DFT results

the gas-phase reaction Pt(CO)3(PF3) → Pt(CO)2(PF3) + CO was studied in a collision-limit estimate on r2SCAN-D4//PBE0-D3(BJ) (remark: not checked against measurements), where its common logarithm of an upper bound on the high-pressure-limit rate constant in s⁻¹ at 200 °C equals 9.6, its common logarithm of an upper bound on the high-pressure-limit rate constant in s⁻¹ at 300 °C equals 11.2 and its common logarithm of an upper bound on the high-pressure-limit rate constant in s⁻¹ at 400 °C equals 12.4.
Within rev-vdW-DF2 on r2SCAN+rVV10 geometries, the reaction Ge-S + HF → Ge-F + H-S of one molecule with one Ge-S bond in GeS₂ with an amorphous structure (representative scissile bond of 2.26 Å, attacked Ge center 4-fold coordinated by S, departing S 2-fold by Ge with a bond angle of 82°) (remark: barely checked against measurements; a learned potential made the glass; probably about 0.2 eV too low, to judge by coupled cluster on molecules) is found to have a transition state energy E_TS (referenced to the free gas and pristine glass) of 0.95 eV and an activation barrier ΔE‡ referenced to the molecule's most stable precursor state at the bond of 0.89 eV.